First-principles data

Task: estimate the HSE06 result for the complex formed by an As dopant on a Si site and a Be dopant on a Si site in 4H-silicon carbide (4H polytype, charge 0, spin 1/2, on the hexagonal site of Si and the quasi-cubic site of Si, about C1 symmetry, nucleus: Si with 4 C at 1.86 to 1.90 Å, 1.86 Å from the atom with the most spin, the highest in isotropic coupling's size of 3 such) (remark: the isotropic part lacks core polarization).
Answer: smallest-magnitude principal value of the ²⁹Si hyperfine tensor 26.8 MHz, ²⁹Si principal hyperfine coupling constant (intermediate in magnitude) 28.9 MHz and largest-magnitude principal value of the ²⁹Si hyperfine tensor 30.7 MHz